Task: estimate the PBEsol on HSE06 geometries result for Fe on Ga's site next to Mg on Ga's site in wurtzite GaN [P63mc] (charge 0, spin 2, about Cs symmetry, nucleus: Ga with 4 N at 1.93 to 1.96 Å, 3.2 Å from the atom with the most spin, mean of 2 alike) (remark: the isotropic part lacks core polarization).
Answer: A_iso(⁶⁹Ga) 17.9 MHz and Ga-69 dipolar hyperfine constant A_dip (A∥ = A_iso + 2A_dip) 2.76 MHz